r²SCAN run on Ni segregated at the Σ5 (210)[001] symmetric tilt grain boundary in bcc Mo, one solute atom per 0.89 nm² (remark: this method missed its lab check) finished: segregation energy from a substitutional site in bulk Mo (negative if bound) (most stable site) = -1.54 eV
GGA-PBEsol run on niobium at the coincidence-lattice interface between Mo(110) and the N-terminated (000-1) face of wurtzite-structure AlN, one solute atom per 0.84 nm², matched at 6:5 surface cells, rotated by 19.5°, AlN strained by 1.4% and -0.6% (remark: not checked against measurements; an idealized interface, with no sites tried inside the AlN) finished: segregation energy from a substitutional site in bulk Mo (negative if bound) (most stable site) = -0.42 eV
RPBE run on interfacial Cl in the Mo(110)/N-TaN(0001) coincidence interface (N-terminated TaN, WC structure type), one solute atom per 1.05 nm², matched at 15:14 surface cells, rotated by 0.4°, TaN strained by 1.4% and -0.7% (remark: not checked against measurements; an idealized interface, with no sites tried inside the TaN) finished: segregation energy from a substitutional site in bulk Mo (negative if bound) (most stable site) = -1.33 eV
RPBE run on Mn at the Mo(110)/bcc Ta(110) coincidence interface, one solute atom per 0.63 nm², matched at 9:8 surface cells, rotated by 19.5°, Ta strained by 1.1% and 1.1% (remark: not checked against measurements; an idealized interface, with no sites tried inside the Ta; an atom of the conductor has entered the other material) finished: segregation energy from a substitutional site in bulk Mo (negative if bound) (most stable site) = -0.57 eV
r²SCAN run on silver at the coincidence-lattice interface of molybdenum (110) with the titanium-terminated (111) face of TiN, substituting on the most open Mo site, one solute atom per 0.98 nm², matched at 14:13 surface cells, rotated by 0.8°, TiN strained by 0.2% and -2.7% (remark: not checked against measurements; an idealized interface, with no sites tried inside the TiN) finished: segregation energy from a substitutional site in bulk Mo (negative if bound) = -0.59 eV
GGA-PBEsol run on manganese segregated at the Mo(110)∥Si-terminated 3C-SiC(111) coincidence interface, one solute atom per 0.84 nm², matched at 6:5 surface cells, rotated by 19.5°, SiC strained by 2.3% and 0.2% (remark: not checked against measurements; an idealized interface, with no sites tried inside the SiC) finished: segregation energy from a substitutional site in bulk Mo (negative if bound) (most stable site) = -0.25 eV
r²SCAN run on Si at the coincidence interface of Mo(110) with Ti(0001), substituting on the most open Mo site, one solute atom per 1.05 nm², matched at 15:14 surface cells, rotated by 0.4°, Ti strained by 1.4% and -0.6% (remark: not checked against measurements; an idealized interface, with no sites tried inside the Ti; the partner has distorted) finished: segregation energy from a substitutional site in bulk Mo (negative if bound) = -0.26 eV